Task: estimate the GGA-PBEsol result for the band of the O-H stretch of OH bonded to Zr (the 2nd highest in wavenumber of 3 such; one mode per cell) at the reacting site before the step Zr-O-H* + HfCl4 → Zr-O-HfCl3* + HCl (earlier: ZrCl4 binds at O-H and loses Cl as HCl, then H2O replaces the grafted group's Cl with OH, releasing HCl (three times)) on (101)-oriented alpha-cristobalite SiO<sub>2</sub> with 4.9 Q3 Si-OH surface sites per nm² (simulation cell of 1.6 nm²) (remark: such values missed their lab check in r2SCAN+rVV10).
Answer: band position (harmonic approximation) 3742 cm^-1